{"formula": "AlPO₄", "sg": "P2₁", "xc": "DFT-PBE", "shortest interatomic distance involving Al [angstrom]": 1.738}
{"formula": "AlSb", "sg": "Cm", "case": "starting from the P1 structure", "xc": "DFT-PBEsol", "shortest interatomic distance involving Al [angstrom]": 2.799}
{"formula": "Al2PAs", "sg": "Cm", "xc": "DFT-PBEsol", "shortest interatomic distance involving Al [angstrom]": 2.370}